Calculations on O in #92 with rVV10 (remark: doubtful) yield a unit-cell parameter a of 3.961 Å, a unit-cell edge length c of 8.987 Å, a ⟨dNN⟩ of 1.228 Å, a minimum distance from O to its nearest neighbors of 1.228 Å and a longest O–neighbour distance in the first coordination sphere of 1.228 Å.
Calculations on PdNb2Se6 in C2/m (+0.75% biaxial strain in the (100) plane) with r²SCAN+D3(BJ) yield a unit-cell parameter a of 13.30 Å, a lattice parameter b of 3.564 Å, a unit-cell edge length c of 8.679 Å, a crystallographic density Dx of 6.425 g/cm^3, a ⟨dNN⟩ of 2.547 Å and a minimum distance from Nb to its nearest neighbors of 2.579 Å.
Calculations on BaIn₂O₄ in #11 (+0.8% biaxial strain in the (100) plane) with DFT-r2SCAN yield a unit-cell parameter a of 6.368 Å, a lattice parameter b of 4.393 Å, a unit-cell edge length c of 8.160 Å, a crystallographic density Dx of 6.405 g/cm^3, a ⟨dNN⟩ of 2.242 Å and a minimum distance from In to its nearest neighbors of 2.156 Å.
Calculations on Ti₂GaC in #160 (-1% uniaxial strain along [1-100]) with DFT-r2SCAN yield a unit-cell parameter a of 3.038 Å, a unit-cell edge length c of 20.22 Å, a crystallographic density Dx of 5.438 g/cm^3, a ⟨dNN⟩ of 2.274 Å, a minimum distance from Ti to its nearest neighbors of 2.080 Å and a longest Ti–neighbour distance in the first coordination sphere of 2.118 Å.
With r²SCAN+D3(BJ), we obtain for P in #205 a unit-cell parameter a of 6.543 Å, a crystallographic density Dx of 1.469 g/cm^3, a ⟨dNN⟩ of 1.891 Å, a minimum distance from P to its nearest neighbors of 1.891 Å and a longest P–neighbour distance in the first coordination sphere of 1.891 Å. Experimentally, P (yellow, I-43m) has a density of 1.828 g/cm³.
With r²SCAN+rVV10, we obtain for C₁₀H₁₀Br₂N₂Pd in #12 (-2% biaxial strain in the (100) plane) a unit-cell parameter a of 7.604 Å, a lattice parameter b of 14.32 Å, a unit-cell edge length c of 5.340 Å, a crystallographic density Dx of 2.436 g/cm^3, a ⟨dNN⟩ of 1.252 Å and a minimum distance from H to its nearest neighbors of 1.082 Å.
Calculations on MgScAl₆ in #123 (+0.5% biaxial strain in the (001) plane) with DFT-r2SCAN yield a unit-cell parameter a of 5.823 Å, a crystallographic density Dx of 2.772 g/cm^3, a ⟨dNN⟩ of 2.896 Å and a lattice strain perpendicular to the (001) planes of -0.252 %.
With DFT-r2SCAN, we obtain for La3Pd4Cu4 in Immm (+1% uniaxial strain along [100]) a unit-cell parameter a of 4.290 Å, a lattice parameter b of 7.010 Å, a unit-cell edge length c of 14.29 Å, a crystallographic density Dx of 8.477 g/cm^3, a ⟨dNN⟩ of 2.703 Å and a minimum distance from La to its nearest neighbors of 3.023 Å.